First-principles data

Formula & Space group & Case & Functional & Remark & Result \\
\hline
Mg₃Hf₂TiPd₆ & Cmmm & - & HSE06 & - & formation energy -0.8 eV per atom \\
Cu2SiSe4 & I-42m & Br substituting for Se, 1 in 20 & r2SCAN & - & lattice parameter along the a axis 5.482 Å; cell parameter along the c axis 10.43 Å; mean distance between the dopant and its 3 nearest neighbours 2.533 Å; relative change in mean atomic volume 1.343 % \\
MgHfBi & P4/nmm & (100) facet, d_slab = 6.5 Å & r2SCAN+SOC & - & work function 3.9 eV \\
SrLaPSe & R3m & neutral P monovacancy, calculated in a cell of 28 atoms & LDA & doubtful: the k-mesh, or the interpolation on it, may be too coarse & calculated width of the largest electronic gap close to E_F 0.828 eV \\
TaWV₂S₈ & P6̄m2 & P at the S position (site 4 of 4), 1 of 24 replaced & r2SCAN+D3(BJ) & doubtful: it includes the strain energy of another functional's geometry & substitution energy 1.9 eV \\
CeIr₂Sn₂ & P4/nmm & (100) facet, d_slab = 8.8 Å & LDA & doubtful: it includes the strain energy of another functional's geometry & surface energy 1.1 J/m² \\
MgPd₇Sb₂As₂ & C2/m & neutral B at an interstitial site, 48-atom supercell, elemental reference states & r2SCAN & doubtful & E_form 0.6 eV \\
Ti₃Au₃Zn₃AlGa₂ & P1̄ & - & PBEsol & - & polycrystalline longitudinal sound velocity 4.697 km/s; S-wave velocity of the polycrystalline material 2.506 km/s; θ_D^el 335.4 K \\
SrIrCuO₅ & C2/c & neutral O monovacancy (site 2 of 3), calculated in a cell of 32 atoms & BEEF-vdW & - & electronic DOS in a window of about ±0.4 eV centered on the Fermi energy 0.655 states/eV per atom; degree of spin polarisation around E_F 1.43 %; cell spin magnetic moment 3.666 μ_B; max. atomic spin moment m_s 0.592 μ_B \\
TiNi₂Cu & P4/mmm & - & r2SCAN & - & electronic DOS in a window of about ±0.4 eV centered on the Fermi energy 0.456 states/eV per atom \\
Ni₂SeTe₂ & P1̄ & (001) facet, d_slab = 9.9 Å & PBEsol & - & calculated energy gap 0.0 eV \\
germanium phosphide (GeP) & - & Si at the P position in a sheet, 1 of 18 replaced & HSEsol & doubtful & EA 4.9 eV \\
ordered InP₀.₅Sb₀.₅ & Cm & (010) facet, d_slab = 4.4 Å & HSE06 & - & EA 3.4 eV \\
Ni9In2Sb & P4/mmm & neutral Ni vacancy (site 4 of 4), 48-atom cell, from the pure elements & PBEsol & - & E_form 1.0 eV \\
Ca2PdPtO6 & P312 & - & r2SCAN & - & alloy formation enthalpy from the P6322 parent compounds CaPdO₃ and CaPtO₃ -2.425 meV per atom \\
ordered Sc₀.₈₇₅Al₀.₁₂₅N & R3̄m & - & PBEsol & - & bulk elastic modulus 217 GPa \\